According to HSE, interstitial Ti in Si-I (charge +2, spin 1, about C3v symmetry, nucleus: Si with 4 Si at 2.35 to 2.36 Å, 5.95 Å from the atom with the most spin, mean of 3 alike) (remark: the isotropic part lacks core polarization) has an eigenvalue of A(²⁹Si) closest to zero of -3.03 MHz, a ²⁹Si hyperfine parameter A2 (principal values ordered by magnitude) of -3.05 MHz and a ²⁹Si A-tensor eigenvalue of greatest magnitude of -3.64 MHz. At the HSE level, a pair made of interstitial F and interstitial F in 4H-CSi (4H polytype, charge -1, spin 1/2, about Cs symmetry, nucleus: Si with 4 C at 1.85 to 1.89 Å, 4.41 Å from the atom with the most spin) (remark: this charge is never the stable one; the isotropic part lacks core polarization) shows an eigenvalue of A(²⁹Si) closest to zero of -6.77 MHz, a ²⁹Si hyperfine parameter A2 (principal values ordered by magnitude) of -6.82 MHz and a ²⁹Si A-tensor eigenvalue of greatest magnitude of -10.2 MHz.